First-principles data

Task: estimate the r2SCAN+rVV10 result for Pt2Mo2SeTe7 (Pm).
Answer: E$_{form}$ -0.29 eV/atom

Q: What does PW91 give for MnP-type CrP (Pnma)?
A: The electronic density of states near the Fermi level (within about 0.2 eV) is 0.813 states/eV per atom.

Task: estimate the r2SCAN+D3(BJ) result for GaS (P6$_3$/mmc) (starting model isostructural with NiAs).
Answer: average volume per atom 17.6 Å^3/atom

Task: estimate the MACE-MPA-0 (machine-learned potential) result for MgNb2 (P63/mmc).
Answer: average volume per atom 18.3 Å^3/atom